| crystal | space group | method | average volume per atom [Å^3/atom] |
|---|---|---|---|
| Nb4XeF22 | P1, No. 1 | r²SCAN+rVV10 | 15.3 |